Calculated properties

The V_Cd^0 defect (next to 4 Se) in Mg2Cd2Se3Te (R3m, no. 160) (32-atom cell) was studied in PBEsol (remark: doubtful: the moment doesn't fit the electron count, so bands are partly filled on this k-mesh), where its net spin moment of the cell equals 1.066 μB and its largest spin moment on one atom equals 0.130 μB.
Hf3PtCu2Zn3 (P-62m) was studied in r2SCAN+SOC, where its density of states within about 0.2 eV of the Fermi level equals 0.672 states/eV per atom.
The W_Zr defect (8-fold site) in Zr5MnSb3 (P63/mcm, no. 193) (1 in 20) was studied in PBEsol (remark: doubtful: the cells may be in different spin or electronic states, so their differences needn't come from the stated change), where its spin polarisation near the Fermi level equals -2.31 %, its net spin moment of the cell equals 4.972 μB and its largest spin moment on one atom equals 2.534 μB.
A neutral Ga vacancy in LaY2Ga6 (P-31m) (27-atom cell, from the pure elements) was studied in PBEsol, where its formation energy equals 1.98 eV.
a (101)-oriented Ti5RhPd4 surface (P4/mmm, no. 123) (8.4 Å film) was studied in r2SCAN, where its surface energy equals 2.17 J/m2.
Zr substituting for Y in YNi5B2 (Immm) (1 in 4) was studied in r2SCAN, where its substitution energy equals -0.05 eV.
Within PET-OMAD-S (machine-learned potential), the Au_Ag defect in AgCu2PS4 (Pmn21, no. 31) (1 in 4) is found to have a substitution energy of 0.56 eV.
Within GAM, Sc2S2Se (Immm, no. 71) is found to have an electron effective mass of 0.53 m_e.
Within LDA, Ti4SnTe8 (F-43m, no. 216) is found to have a density of states within about 0.4 eV of the Fermi level of 0.675 states/eV per atom, a spin polarisation near the Fermi level of 22.33 % and a largest spin moment on one atom of 0.565 μB.
Within LDA, MoSTe (Imm2, no. 44) is found to have a calculated band gap of 0.72 eV.
O substituting for N (site 2 of 5) in YSc7N8 (P4/mmm) (12.5% O) was studied in BLYP, where its calculated gap between filled and empty levels equals 0.000 eV.
The (110) surface of CrRu5Si4 (P4/mmm) (8.2 Å film) was studied in PBEsol (remark: not the ground state), where its calculated band gap equals 0.00 eV.
Within PBEsol, the Zn_Cu defect (site 2 of 4) in PtCu3 (R-3m, no. 166) (4.17% Zn) is found to have a density of states within about 0.4 eV of the Fermi level of 0.366 states/eV per atom.
L21 ZrPd2In was studied in HSE06, where its calculated band gap equals 0.00 eV. In the lab, ZrPd2In (Fm-3m) shows a band gap of 0 eV (Heusler, a metal, no gap).
Hf4TiSSe9 (Cm) was studied in rVV10, where its lowest optical phonon at the zone centre (negative if imaginary) equals -130.0 cm⁻¹.
Within HLE17, MgGaAlSe2TeS (P1) (remark: doubtful) is found to have a hole mass (harmonic mean over directions) of 1.647 m_e.
Within GAM, P substituting for Se (6-fold site) in Sb2Se2Te (R3m) (1 in 14) (remark: doubtful: it includes the strain energy of another functional's geometry) is found to have a substitution energy of 1.49 eV.
Within r2SCAN, the Hf_Zn^0 defect in Hf4ZnInC2 (P-6m2, no. 187) (32-atom cell) is found to have a density of states within about 0.4 eV of the Fermi level of 0.357 states/eV per atom.
A (001)-oriented slab of TaNb2 (about 10 Å thick, with Ni for the outermost Nb) was studied in HSE06, where its work function equals 4.62 eV.
Within r2SCAN, a (001)-oriented slab of LaAuIn (about 12 Å thick (on the ordered crystal's own axes), with Ca for the outermost La) is found to have a density of states within about 0.2 eV of the Fermi level of 0.706 states/eV per atom.
In4AlP4Sb (I-4m2, no. 119) was studied in PET-OMat-S (machine-learned potential), where its elastic constant C44 equals 36.14 GPa, its Poisson's ratio (Hill average) equals 0.288, its Vickers hardness (empirical estimate) equals 4.192 GPa, its longitudinal speed of sound in a polycrystal equals 4.547 km/s, its transverse speed of sound in a polycrystal equals 2.481 km/s and its elastic Debye temperature equals 274.8 K.
a (10-10)-oriented CaLa2Ag6 surface (P6/mmm, no. 191) (7.1 Å film) was studied in vdW-DF-cx (remark: doubtful: it includes the strain energy of another functional's geometry), where its surface energy equals 1.29 J/m2.
Within r2SCAN, the Ru_Ir defect in Ba2IrBiN (P4/mmm, no. 123) (1 in 6) is found to have a density of states within about 0.4 eV of the Fermi level of 0.377 states/eV per atom.
O substituting for F (5-fold site) in FrRbMnF5 (Pmmm) (1 in 20) was studied in HSE06, where its calculated widest gap near the Fermi level equals 3.293 eV, its calculated gap between filled and empty levels equals 3.293 eV, its net spin moment of the cell equals 1 μB and its largest spin moment on one atom equals 3.466 μB.